When a Ge dangling bond (backed by two Ge and one O) near the interface of HfO2 on Ge(001) (0.4 Å into the Ge from interface 2, the lower (001) face of Ge against HfO2, total charge -1, reaction: Ge-H + H in a bond of the channel → bare Ge + H2) is calculated with r²SCAN (remark: one path at one site in one model; the bonds that change differ from those named; may include a change elsewhere in the stack; an end point may not be fully relaxed; not checked against measurements), the energy of the transition state relative to the neutral dangling bond alone, H2 in the gas and an electron at the conduction edge of Ge is 1.29 eV.